Simulation summary

Rb5Mn6Sb4As2 (I4/mmm) by PBE → net spin moment 0.00 μB/atom